According to CCSD(T)//PBE0-D3(BJ), the gas-phase reaction AlH(CH3)2 → Al(CH3) + CH4 (remark: not checked against measurements) has a molar enthalpy of reaction at 298 K of 98.7 kJ mol⁻¹.
According to r2SCAN+rVV10//PBE0-D3(BJ), the gas-phase reaction Al(C2H5)2Cl → AlH(C2H5)Cl + C2H4 (remark: the same calculation in ωB97M-V missed its lab check) has a molar enthalpy of reaction at 298 K of 132.8 kJ mol⁻¹.